DFT results

When B2 Na1 Rh3 (space group P6/mmm) is calculated with r2SCAN meta-GGA, the cell volume per atom is 12.7 Å3/atom.
When B4 Ca2 Mo1 Ru3 (space group P2/m) is calculated with r2SCAN meta-GGA, the cell volume per atom is 13.7 Å3/atom.